DFT results

| Compound | Symmetry | Case | Method | Remark | Result |
|---|---|---|---|---|---|
| ordered In₀.₅Al₁.₅O₃ | No. 146 | neutral Al-site vacancy (site 2 of 3), 40 atoms/cell | PBE+D3 | - | net spin moment of the cell 3 μB; largest spin moment on one atom 0.372 μB |
| ordered LiTa₀.₅Nb₀.₅O₃ | No. 146 | substitutional Ti impurity at the Ta site, 1-in-4 replacement | r²SCAN+rVV10 | doubtful | net spin moment of the cell 1 μB |
| Rb₂MoAgCl₆ | No. 225 | neutral O interstitial, 30 atoms/cell | DFT (PBEsol) | doubtful: the moment doesn't fit the electron count, so bands are partly filled on this k-mesh | net spin moment of the cell 10.63 μB; largest spin moment on one atom 2.349 μB |
| ordered Sn₀.₅Si₂.₅N₄ | No. 6 | neutral Si-site vacancy (site 4 of 5), 28 atoms/cell | PBEsol+D3(BJ) | doubtful: the cell, or its vacuum, may be too small for this result | net spin moment of the cell 2 μB; largest spin moment on one atom 0.582 μB |
| zinc-blende Si₀.₅Ge₀.₅ | No. 216 | neutral Ge-site vacancy, 32 atoms/cell | DFT (PBEsol) | doubtful: the moment doesn't fit the electron count, so bands are partly filled on this k-mesh | net spin moment of the cell 0.667 μB; largest spin moment on one atom 0.038 μB |
| TiSiC2 | Cm | Sb substituting for Si (site 4 of 5), 20% Sb | r²SCAN+D3(BJ) | doubtful: the moment doesn't fit the electron count, so bands are partly filled on this k-mesh | net spin moment of the cell 0.837 μB; largest spin moment on one atom 0.188 μB |
| HfSn₂SiO₈ | No. 65 | substitutional N impurity at the O site (next to 1 Si), 1-in-16 replacement | DFT (PBEsol) | - | net spin moment of the cell 0.998 μB |
| Ba2CuO2Cl | R-3m | neutral Cu vacancy, 24-atom cell | r2SCAN meta-GGA | - | net spin moment of the cell 1 μB; largest spin moment on one atom 0.154 μB |
| ordered Zr₀.₂₅Ti₀.₇₅O₂ | No. 21 | neutral Ti-site vacancy (site 2 of 2), 36 atoms/cell | RPBE | - | net spin moment of the cell 4.001 μB; largest spin moment on one atom 0.821 μB |
| antifluorite Li₂S | No. 225 | substitutional Zn impurity at the Li site, 1-in-32 replacement | r2SCAN meta-GGA | - | net spin moment of the cell 1 μB; largest spin moment on one atom 0.246 μB |
| ordered Ge₀.₄Si₀.₆O₂ | No. 5 | substitutional Al impurity at the Ge site, 1-in-4 replacement | DFT (PBE) | - | net spin moment of the cell 0.995 μB; largest spin moment on one atom 0.158 μB |
| MgZnO2 | P-4m2 | Ag substituting for Mg, 1 in 8 | DFT-LDA | - | net spin moment of the cell 0.999 μB; largest spin moment on one atom 0.315 μB |
| 2H-GaS | - | substitutional P impurity at the S site, 1-in-16 replacement | rev-vdW-DF2 | doubtful: the moment doesn't fit the electron count, so bands are partly filled on this k-mesh | net spin moment of the cell 0.556 μB; largest spin moment on one atom 0.068 μB |
| CdCl2-type NiCl2 | R-3m | Se substituting for Cl, under -2% of biaxial strain in the (0001) plane, 4.17% Se | rev-vdW-DF2 | - | net spin moment of the cell 23 μB; largest spin moment on one atom 1.411 μB |
| molybdenite (MoS₂) | No. 194 | neutral Mo self-interstitial, 24 atoms/cell | DFT-LDA | doubtful | net spin moment of the cell 0.000 μB |
| ordered YSc₀.₅In₀.₅N₂ | No. 8 | substitutional Ba impurity at the Y site (site 2 of 2), 25% Ba substitution | r2SCAN meta-GGA | - | net spin moment of the cell 1 μB; largest spin moment on one atom 0.354 μB |
| WMoSe4 | P-6m2 | neutral Se-on-W antisite, 24-atom cell | DFT-LDA | - | net spin moment of the cell 0.001 μB; largest spin moment on one atom 0.000 μB |
| LiNbO2 | P63/mmc | neutral Nb vacancy, 32-atom cell | r2SCAN meta-GGA | doubtful: the moment doesn't fit the electron count, so bands are partly filled on this k-mesh | net spin moment of the cell 1.114 μB; largest spin moment on one atom 0.145 μB |
| w-BN | No. 186 | substitutional Si impurity at the B site, 1-in-18 replacement | PBE+D3(BJ)+U | doubtful | net spin moment of the cell 0.187 μB; largest spin moment on one atom 0.014 μB |
| ordered Ge₀.₅Si₀.₅O₂ | No. 113 | neutral Si-site vacancy, 24 atoms/cell | vdW-DF-C09 | doubtful: the moment doesn't fit the electron count, so bands are partly filled on this k-mesh | net spin moment of the cell 3.632 μB; largest spin moment on one atom 0.572 μB |
| K₂PdCl₄ | No. 123 | substitutional Sb impurity at the Pd site, 1-in-4 replacement | DFT (PBEsol) | - | net spin moment of the cell 0.999 μB; largest spin moment on one atom 0.314 μB |
| Y₂GaVO₇ | No. 8 | neutral Y-site vacancy, 33 atoms/cell | DFT (PBEsol) | - | net spin moment of the cell 3 μB; largest spin moment on one atom 0.530 μB |
| monoclinic HfO₂ | - | substitutional Nb impurity at the Hf site, 12.5% Nb substitution | DFT (PBE) | - | net spin moment of the cell 0.999 μB; largest spin moment on one atom 0.698 μB |
| HfSnO₄ | No. 51 | substitutional N impurity at the O site (next to 1 Hf and 1 Sn), 6.25% N substitution | DFT (PBEsol) | - | net spin moment of the cell 1 μB; largest spin moment on one atom 0.637 μB |
| YInN₂ | No. 65 | substitutional C impurity at the N site (site 3 of 4), 6.25% C substitution | DFT (PBEsol) | - | net spin moment of the cell 0.926 μB; largest spin moment on one atom 0.160 μB |
| SnSi₂CGe₂ | No. 156 | substitutional Ga impurity at the Sn site (4-fold site), 1-in-6 replacement | DFT (PBE) | doubtful | net spin moment of the cell 0.367 μB; largest spin moment on one atom 0.023 μB |
| CoF2 | P42/mnm | neutral Co vacancy, 24-atom cell | DFT (PBE) | - | net spin moment of the cell 23 μB; largest spin moment on one atom 2.928 μB |
| CdZnSSe | P3m1 | neutral H interstitial, 36-atom cell | r2SCAN meta-GGA | doubtful: the moment doesn't fit the electron count, so bands are partly filled on this k-mesh | net spin moment of the cell 0.778 μB; largest spin moment on one atom 0.103 μB |
| ordered Sn₀.₁₈₇₅Si₀.₃₁₂₅Ge₀.₅ | No. 1 | neutral Sn-site vacancy (site 2 of 3), 32 atoms/cell | DFT (PBE) | - | net spin moment of the cell 0.096 μB; largest spin moment on one atom 0.009 μB |
| ordered Si₀.₅Ge₀.₂₅Sn₀.₂₅ | No. 156 | neutral Si-site vacancy (next to 1 Ge and 3 Sn), 36 atoms/cell | DFT (PBEsol) | doubtful | net spin moment of the cell 0.002 μB |
| AlF3 | Pm-3m | neutral F vacancy, 32-atom cell | DFT-LDA | - | net spin moment of the cell 1 μB; largest spin moment on one atom 0.098 μB |
| ordered Ga₀.₅Al₀.₅N | No. 8 | neutral Al self-interstitial, 36 atoms/cell | HSE06+D3(BJ)-ATM | - | net spin moment of the cell 1 μB; largest spin moment on one atom 0.055 μB |